Calculated properties

Task: estimate the r2SCAN meta-GGA result for Ti2Nb2N3 in Pmma.
Answer: heat of formation -1.5 eV/atom

Q: What does r2SCAN meta-GGA give for TiRu4Ga3 in I4/mmm?
A: The heat of formation is -0.5 eV/atom.

Q: What does r2SCAN meta-GGA give for Ca2Y2CuAu3Si4 in P-3m1?
A: The heat of formation is -0.8 eV/atom.

Q: What does r2SCAN meta-GGA give for ReAu5Bi3Sb9 in P-3?
A: The heat of formation is 0.0 eV/atom.